Simulation summary

## gas-phase reaction NiMe2(tmeda) → NiMe2 + tmeda, tmeda: tetramethylethylenediamine
a collision-limit estimate on PBE0-D3(BJ) results
remark: not checked against measurements; a ground state's spin is unsure
log10 of an upper bound on the high-pressure rate constant in s⁻¹ at 200 °C: 3.5
log10 of an upper bound on the high-pressure rate constant in s⁻¹ at 300 °C: 6.5
log10 of an upper bound on the high-pressure rate constant in s⁻¹ at 400 °C: 8.6

## gas-phase reaction Ni(triaz)2 → Ni(triaz) + triaz, triaz: 1,3-diisopropyltriazenido
a collision-limit estimate on r²SCAN-D4//PBE0-D3(BJ) results
remark: not checked against measurements; a ground state's spin is unsure; the program warned about an electronic state
log10 of an upper bound on the high-pressure rate constant in s⁻¹ at 200 °C: -15.2
log10 of an upper bound on the high-pressure rate constant in s⁻¹ at 300 °C: -8.7
log10 of an upper bound on the high-pressure rate constant in s⁻¹ at 400 °C: -4.1

## gas-phase reaction Ru(iPr-fmd)3 → Ru(iPr-fmd)2 + iPr-fmd, iPr-fmd: N,N'-diisopropylformamidinato
a collision-limit estimate on ωB97M(2)//PBE0-D3(BJ) results
remark: not checked against measurements
log10 of an upper bound on the high-pressure rate constant in s⁻¹ at 200 °C: -11.3
log10 of an upper bound on the high-pressure rate constant in s⁻¹ at 300 °C: -5.5
log10 of an upper bound on the high-pressure rate constant in s⁻¹ at 400 °C: -1.4

## gas-phase reaction SeH(SiMe3) → SeH + SiMe3
a collision-limit estimate on PBE0-D3(BJ) results
remark: not checked against measurements
log10 of an upper bound on the high-pressure rate constant in s⁻¹ at 200 °C: -20.0
log10 of an upper bound on the high-pressure rate constant in s⁻¹ at 300 °C: -13.6
log10 of an upper bound on the high-pressure rate constant in s⁻¹ at 400 °C: -9.0

## gas-phase reaction Si(CH2SiMe3)F3 → SiF3 + CH2SiMe3
a collision-limit estimate on PBE0-D3(BJ) results
remark: not checked against measurements
log10 of an upper bound on the high-pressure rate constant in s⁻¹ at 200 °C: -26.1
log10 of an upper bound on the high-pressure rate constant in s⁻¹ at 300 °C: -18.0
log10 of an upper bound on the high-pressure rate constant in s⁻¹ at 400 °C: -12.4

## gas-phase reaction [In(NH2)]2 → 2 In(NH2)
a collision-limit estimate on ωB97M-V//PBE0-D3(BJ) results
remark: not checked against measurements
log10 of an upper bound on the high-pressure rate constant in s⁻¹ at 200 °C: 5.2
log10 of an upper bound on the high-pressure rate constant in s⁻¹ at 300 °C: 7.4
log10 of an upper bound on the high-pressure rate constant in s⁻¹ at 400 °C: 9.0

## gas-phase reaction Fe(C6H6)(chd) → Fe(chd) + C6H6, chd: 1,3-cyclohexadiene
a collision-limit estimate on ωB97M(2)//PBE0-D3(BJ) results
remark: not checked against measurements; far from the other functionals
log10 of an upper bound on the high-pressure rate constant in s⁻¹ at 200 °C: -35.0
log10 of an upper bound on the high-pressure rate constant in s⁻¹ at 300 °C: -25.3
log10 of an upper bound on the high-pressure rate constant in s⁻¹ at 400 °C: -18.6

## the gas-phase reaction Ru(hfac)3 → Ru(hfac)2 + hfac, hfac: hexafluoroacetylacetonato
a collision-limit estimate on ωB97M(2)//PBE0-D3(BJ) results
remark: not checked against measurements
log10 of an upper bound on the high-pressure rate constant in s⁻¹ at 200 °C: -17.8
log10 of an upper bound on the high-pressure rate constant in s⁻¹ at 300 °C: -10.8
log10 of an upper bound on the high-pressure rate constant in s⁻¹ at 400 °C: -6.0

## gas-phase reaction SbMe2 → SbMe + Me
a collision-limit estimate on r²SCAN-D4//PBE0-D3(BJ) results
remark: not checked against measurements
log10 of an upper bound on the high-pressure rate constant in s⁻¹ at 200 °C: -5.6
log10 of an upper bound on the high-pressure rate constant in s⁻¹ at 300 °C: -1.7
log10 of an upper bound on the high-pressure rate constant in s⁻¹ at 400 °C: 1.1

## the gas-phase reaction YCl2(hmds) → YCl2 + hmds, hmds: bis(trimethylsilyl)amido
a collision-limit estimate on ωB97M-V//PBE0-D3(BJ) results
remark: not checked against measurements
log10 of an upper bound on the high-pressure rate constant in s⁻¹ at 200 °C: -34.4
log10 of an upper bound on the high-pressure rate constant in s⁻¹ at 300 °C: -24.7
log10 of an upper bound on the high-pressure rate constant in s⁻¹ at 400 °C: -17.8

## gas-phase reaction ZrCp(NH2)3 → ZrCp(NH2)2 + NH2
a collision-limit estimate on PBE0-D3(BJ) results
remark: not checked against measurements
log10 of an upper bound on the high-pressure rate constant in s⁻¹ at 200 °C: -23.3
log10 of an upper bound on the high-pressure rate constant in s⁻¹ at 300 °C: -16.0
log10 of an upper bound on the high-pressure rate constant in s⁻¹ at 400 °C: -10.9

## gas-phase reaction Ru(C6H6)(dmbd) → Ru(dmbd) + C6H6, dmbd: 2,3-dimethylbutadiene
a collision-limit estimate on r²SCAN-D4//PBE0-D3(BJ) results
remark: not checked against measurements
log10 of an upper bound on the high-pressure rate constant in s⁻¹ at 200 °C: -14.2
log10 of an upper bound on the high-pressure rate constant in s⁻¹ at 300 °C: -8.4
log10 of an upper bound on the high-pressure rate constant in s⁻¹ at 400 °C: -4.4

## gas-phase reaction Ti(SiH3)(OMe)3 → Ti(OMe)3 + SiH3
a collision-limit estimate on PBE0-D3(BJ) results
remark: not checked against measurements
log10 of an upper bound on the high-pressure rate constant in s⁻¹ at 200 °C: -1.6
log10 of an upper bound on the high-pressure rate constant in s⁻¹ at 300 °C: 2.2
log10 of an upper bound on the high-pressure rate constant in s⁻¹ at 400 °C: 4.8

## gas-phase reaction Ca(OiPr)2 → Ca(OiPr) + OiPr
a collision-limit estimate on PBE0-D3(BJ) results
remark: not checked against measurements
log10 of an upper bound on the high-pressure rate constant in s⁻¹ at 200 °C: -23.8
log10 of an upper bound on the high-pressure rate constant in s⁻¹ at 300 °C: -16.4
log10 of an upper bound on the high-pressure rate constant in s⁻¹ at 400 °C: -11.2

## gas-phase reaction NbCl5(SMe2) → NbCl5 + Me2S
a collision-limit estimate on ωB97M(2)//PBE0-D3(BJ) results
remark: not checked against measurements
log10 of an upper bound on the high-pressure rate constant in s⁻¹ at 200 °C: 8.5
log10 of an upper bound on the high-pressure rate constant in s⁻¹ at 300 °C: 10.1
log10 of an upper bound on the high-pressure rate constant in s⁻¹ at 400 °C: 11.3

## gas-phase reaction Ru(MeCp)(dmpd) → Ru(dmpd) + MeCp, dmpd: 2,4-dimethylpentadienyl
a collision-limit estimate on PBE0-D3(BJ) results
remark: not checked against measurements
log10 of an upper bound on the high-pressure rate constant in s⁻¹ at 200 °C: -34.4
log10 of an upper bound on the high-pressure rate constant in s⁻¹ at 300 °C: -24.6
log10 of an upper bound on the high-pressure rate constant in s⁻¹ at 400 °C: -17.8